[r2SCAN on r2SCAN+rVV10 geometries] Mn substituting for Ti at the head-to-tail 90° (101) domain wall in tetragonal PbTiO₃, charge 0, defect at (0.5, 0.5, 0.5) of the non-polar parent's cell, one defect per 89 Å² of wall (remark: not checked against measurements; a lower bound): highest overall climb for the wall to pass the defect (easier direction) = 0.119 eV, highest overall climb for the wall to pass the defect (harder direction) = 0.151 eV, barrier for the same area of wall without the defect = 0.047 eV
[LDA on r2SCAN+rVV10 geometries] paired Y_Hf and V_O at the 180° DW on (100) in o-Hf₀.₅Zr₀.₅O₂ (Pca2_1), with the tetragonal pattern kept and the polar layers in register, cations ordered in planes that alternate along c, charge +1, defect at (0, 0, 0) and (0.25, -0.25, -0.25) of the non-polar parent's cell, 3-fold O site, one defect per 51 Å² of wall, wall moving with oxygen staying in its cation tetrahedron (remark: not checked against measurements; the wall slides freely from some places; the fixed cell favours places midway through a step; depends on the cell's width; uncorrected for its images' field, which can attract the wall): highest overall climb for the wall to pass the defect (easier direction) = 0.877 eV, highest overall climb for the wall to pass the defect (harder direction) = 1.108 eV
[r2SCAN+rVV10] Bi substituting for Pb at the head-to-tail 90° (101) domain wall in tetragonal PbTiO₃, charge +1, defect at (0, 0, 0) of the non-polar parent's cell, one defect per 89 Å² of wall (remark: not checked against measurements; the periodic cell distorts the wall's potential step; uncorrected for its images' field, which can attract the wall; a lower bound): highest overall climb for the wall to pass the defect (easier direction) = 0.277 eV, highest overall climb for the wall to pass the defect (harder direction) = 0.351 eV
[LDA on r2SCAN+rVV10 geometries] paired Al_Hf and V_O at the 180° DW on (010) in o-Hf₀.₅Zr₀.₅O₂ (Pca2_1), with the tetragonal pattern kept and the polar layers in register, cations ordered in planes that alternate along c, charge +1, defect at (0, 0, 0) and (-0.25, -0.25, -0.25) of the non-polar parent's cell, 3-fold O site, one defect per 53 Å² of wall, wall moving with oxygen staying in its cation tetrahedron (remark: not checked against measurements; the defect partly reverses its neighbours; the wall slides freely from some places; only estimated from the clean wall's barrier; uncorrected for its images' field, which can attract the wall): highest overall climb for the wall to pass the defect (easier direction) = 1.037 eV, highest overall climb for the wall to pass the defect (harder direction) = 1.720 eV
[LDA on r2SCAN+rVV10 geometries] Y in place of Hf paired with a vacancy of O at the 180° domain wall on (100) in polar orthorhombic (Pca21) HfO2, with the tetragonal pattern reversed and the polar layers in register, charge +1, defect at (0, 0, 0) and (-0.25, -0.25, 0.25) of the non-polar parent's cell, 3-fold O site, one defect per 51 Å² of wall, wall moving with oxygen crossing the cation plane (remark: not checked against measurements; the wall slides freely from some places; uncorrected for its images' field, which can attract the wall): highest overall climb for the wall to pass the defect (easier direction) = 1.220 eV, highest overall climb for the wall to pass the defect (harder direction) = 1.258 eV
[r2SCAN+rVV10] Y-for-Al and O-for-N co-substitution pair at the (112̄0) 180° domain wall of wurtzite-structure AlN, the armchair inversion boundary, charge +1, defect at (0.333, 0.667, 0) and (-0.333, 0.333, 0) of the non-polar parent's cell, one defect per 107 Å² of wall, wall moving held flat (remark: not checked against measurements; uncorrected for its images' field, which can attract the wall): highest overall climb for the wall to pass the defect (easier direction) = 2.157 eV, highest overall climb for the wall to pass the defect (harder direction) = 2.202 eV
[PBEsol on r2SCAN+rVV10 geometries] Sr(Hf) substitutional point defect at the 180° domain wall with (010) wall plane in FE orthorhombic Pca2_1 HfO₂, with the tetragonal pattern kept and the polar layers in register, charge -2, defect at (0, 0, 0) of the non-polar parent's cell, one defect per 53 Å² of wall, wall moving with oxygen staying in its cation tetrahedron (remark: not checked against measurements; the wall slides freely from some places; uncorrected for its images' field, which can attract the wall): highest overall climb for the wall to pass the defect (easier direction) = 0.440 eV, highest overall climb for the wall to pass the defect (harder direction) = 0.440 eV
[r2SCAN on r2SCAN+rVV10 geometries] Al in place of Zr paired with a vacancy of O at the 180° domain wall on (100) in polar orthorhombic (Pca21) ZrO2, with the tetragonal pattern reversed and the polar layers in register, charge +1, defect at (0, 0, 0) and (0.25, -0.25, 0.25) of the non-polar parent's cell, 3-fold O site, one defect per 51 Å² of wall, wall moving with oxygen crossing the cation plane (remark: not checked against measurements; the defect changes its form as the wall passes; a layer can be half reversed, so the wall's places are only nominal; uncorrected for its images' field, which can attract the wall): highest overall climb for the wall to pass the defect (easier direction) = 1.115 eV, highest overall climb for the wall to pass the defect (harder direction) = 1.337 eV
[PBEsol on r2SCAN+rVV10 geometries] vacancy of O at the head-to-tail 90° domain wall on (011) in polar orthorhombic (Pca21) HfO2, a twin that exchanges b and c, by the operation (a,c,b), charge 0, defect at (0.25, 0.75, 0.75) of the non-polar parent's cell, 3-fold O site, one defect per 74 Å² of wall, wall moving with oxygen staying in its cation tetrahedron (remark: not checked against measurements; the wall slides freely from some places): highest overall climb for the wall to pass the defect (easier direction) = 0.328 eV, highest overall climb for the wall to pass the defect (harder direction) = 0.330 eV
[HSE06 on r2SCAN+rVV10 geometries] Gd_Hf defect at the head-to-tail 90° (011) domain wall in Pca21 HfO₂, a twin that exchanges b and c, by the operation (a,c,b), charge -1, defect at (0, 0, 0) of the non-polar parent's cell, one defect per 74 Å² of wall, wall moving with oxygen staying in its cation tetrahedron (remark: not checked against measurements; the periodic cell distorts the wall's potential step; the wall slides freely from some places; uncorrected for its images' field, which can attract the wall): highest overall climb for the wall to pass the defect (easier direction) = 0.239 eV, highest overall climb for the wall to pass the defect (harder direction) = 0.278 eV
[LDA on r2SCAN+rVV10 geometries] Mg–Hf pair replacing two host Al atoms at the 180° domain wall lying in the (101̄0) plane of wurtzite (P6_3mc) AlN, the zigzag inversion boundary IDB*, charge 0, defect at (0.333, 0.667, 0) and (-0.333, 0.333, -0.5) of the non-polar parent's cell, one defect per 93 Å² of wall, wall moving held flat (remark: not checked against measurements): highest overall climb for the wall to pass the defect (easier direction) = 3.027 eV, highest overall climb for the wall to pass the defect (harder direction) = 3.121 eV, barrier for the same area of wall without the defect = 2.976 eV
[PBEsol on r2SCAN+rVV10 geometries] Sc-for-Ga and O-for-N co-substitution pair at the (213̄0) 180° domain wall of wurtzite-structure GaN, an IDB* with a kink every 2½ cells, whose step moves those kinks, charge +1, defect at (0.333, 0.667, 0) and (-0.333, 0.333, 0) of the non-polar parent's cell, one defect per 87 Å² of wall (remark: not checked against measurements; uncorrected for its images' field, which can attract the wall): highest overall climb for the wall to pass the defect (easier direction) = 1.379 eV, highest overall climb for the wall to pass the defect (harder direction) = 1.409 eV
[HSE06 on r2SCAN+rVV10 geometries] N(O) substitutional point defect at the 180° domain wall with (010) wall plane in FE orthorhombic Pca2_1 Hf₀.₅Zr₀.₅O₂, with the tetragonal pattern kept and the polar layers in register, cations ordered in planes that alternate along c, at +1% biaxial strain across the polar axis, charge -1, defect at (0.25, 0.75, 0.25) of the non-polar parent's cell, 3-fold O site, one defect per 53 Å² of wall, wall moving with oxygen staying in its cation tetrahedron (remark: not checked against measurements; the wall slides freely from some places; uncorrected for its images' field, which can attract the wall): highest overall climb for the wall to pass the defect (easier direction) = 0.378 eV, highest overall climb for the wall to pass the defect (harder direction) = 0.391 eV
[r2SCAN on r2SCAN+rVV10 geometries] Sc_Ga–V_N pair at the 180° domain wall lying in the (213̄0) plane of wurtzite GaN, an IDB* with a kink every 2½ cells, whose step moves those kinks, charge +1, defect at (0.333, 0.667, 0) and (-0.333, 0.333, 0) of the non-polar parent's cell, one defect per 87 Å² of wall (remark: not checked against measurements; uncorrected for its images' field, which can attract the wall): highest overall climb for the wall to pass the defect (easier direction) = 1.598 eV, highest overall climb for the wall to pass the defect (harder direction) = 1.601 eV
[r2SCAN on r2SCAN+rVV10 geometries] paired La_Hf and V_O at the 180° DW on (110) in o-Hf₀.₅Zr₀.₅O₂ (Pca2_1), with the tetragonal pattern reversed and the polar layers in register, cations ordered in planes that alternate along c, charge +1, defect at (0, 0, 0) and (0.25, -0.25, 0.25) of the non-polar parent's cell, 3-fold O site, one defect per 74 Å² of wall, wall moving with oxygen crossing the cation plane (remark: not checked against measurements; the defect changes its form as the wall passes; a layer can be half reversed, so the wall's places are only nominal; depends on the cell's width; a well on the path isn't counted; uncorrected for its images' field, which can attract the wall): highest overall climb for the wall to pass the defect (easier direction) = 1.385 eV, highest overall climb for the wall to pass the defect (harder direction) = 1.385 eV
[r2SCAN on r2SCAN+rVV10 geometries] H(O) substitutional point defect at the 180° domain wall with (100) wall plane in FE orthorhombic Pca2_1 HfO₂, with the tetragonal pattern reversed and the polar layers in register, charge +1, defect at (0.25, 0.75, 0.25) of the non-polar parent's cell, 3-fold O site, one defect per 51 Å² of wall, wall moving with oxygen crossing the cation plane (remark: not checked against measurements; the wall slides freely from some places; uncorrected for its images' field, which can attract the wall): highest overall climb for the wall to pass the defect (easier direction) = 0.537 eV, highest overall climb for the wall to pass the defect (harder direction) = 0.544 eV